First-principles data

Q: What does PBEsol give for hexagonal InNbC2 (P6_3mc, hexagonal)?
A: The electron effective mass is 0.48 m_e.

Q: What does r2SCAN+SOC give for cubic BaCaTi2O6 (Fm-3m, cubic) (remark: doubtful: the result may have an error that comes from the set-up or the analysis)?
A: The electron effective mass is 0.63 m_e.

Q: What does PBE give for HfSnS4 (Pmmn)?
A: The electron effective mass is 0.28 m_e.

Q: What does LDA give for hexagonal Al3Ta3N8 (P-6, hexagonal)?
A: The electron effective mass is 0.82 m_e.

Task: estimate the PBE result for trigonal LaScAl2O6 (P-3m1, trigonal) (+1% equibiaxial strain in (10-10), other strain components zero).
Answer: electron effective mass 0.41 m_e

Q: What does PBE give for trigonal MgZn7S8 (P3m1, trigonal) (+1% (0001) biaxial strain)?
A: The electron effective mass is 0.18 m_e.

Q: What does r2SCAN+D3(BJ) give for monoclinic W2Mo2SSe7 (Pm, monoclinic) (+1.5% (001) biaxial strain)?
A: The electron effective mass is 0.72 m_e.

Q: What does LDA give for edgarbaileyite (Hg6Si2O7) (-0.8% [100] uniaxial strain)?
A: The electron effective mass is 0.66 m_e.

Task: estimate the rVV10 result for a nanosheet of In3AlGa2Se6 (biaxially strained in plane by +4.8%).
Answer: electron effective mass 0.17 m_e

Task: estimate the r2SCAN result for monoclinic PbTeO3 (lead tellurite) (P2_1/m, monoclinic) (-1% [010] uniaxial strain).
Answer: electron effective mass 1.48 m_e

Task: estimate the optB88-vdW result for hafnon (hafnium orthosilicate) (+1.2% [100] uniaxial strain) (remark: doubtful).
Answer: electron effective mass 3.38 m_e

Q: What does GLLB-SC give for monoclinic Si2CO6 (C2, monoclinic)?
A: The electron effective mass is 0.56 m_e.

Q: What does r2SCAN+rVV10 give for Be3CdO4 (I-42m)?
A: The electron effective mass is 0.39 m_e.

Q: What does GLLB-SC give for trigonal Cd3Hg3Be5ZnS12 (P31m, trigonal) (-4.5% (0001) biaxial strain)?
A: The electron effective mass is 0.21 m_e.

Task: estimate the PBEsol result for rhombohedral ScZnAlO4 (R3m, rhombohedral) (-3.6% (0001) biaxial strain).
Answer: electron effective mass 0.43 m_e

Q: What does PBEsol give for rock-salt silver(I) chloride (+1% equibiaxial strain in (001), other strain components zero)?
A: The electron effective mass is 0.25 m_e.
In experiments on unstrained AgCl (Fm-3m), the electron mass is 0.431 m_e (polaron mass, cyclotron resonance).

Task: estimate the PBE result for Sc2MgCdGa2O8 (Pm).
Answer: electron effective mass 0.37 m_e

Q: What does PBE give for tetragonal Ba2PbHf3O9 (P4/mmm, tetragonal) (external pressure of 5 GPa)?
A: The electron effective mass is 0.89 m_e.

Q: What does PBE give for rhombohedral Pb2HfZrO6 (R3m, rhombohedral) (-1.2% (11-20) biaxial strain)?
A: The electron effective mass is 0.35 m_e.

Task: estimate the rev-vdW-DF2 result for hexagonal MoSeTe (P6_3mc, hexagonal) (external pressure of 8 GPa).
Answer: electron effective mass 0.41 m_e

Q: What does vdW-DF give for tetragonal YTaO4 (yttrium tantalate) (P-4m2, tetragonal) (remark: doubtful)?
A: The electron effective mass is 0.73 m_e.

Q: What does PBE give for tetragonal BaSrZr2O6 (P4/mmm, tetragonal) (+1.5% (001) biaxial strain)?
A: The electron effective mass is 0.50 m_e.

Q: What does PBE+D3(BJ) give for Sn5S8Se2 (P-3m1) (P-3m1 order with 20% unlike pairs)?
A: The electron effective mass is 0.42 m_e.

Q: What does r2SCAN give for monoclinic Cu2InScO4 (P2/m, monoclinic) (with the lattice vectors of Cu2InAlO4)?
A: The electron effective mass is 0.64 m_e.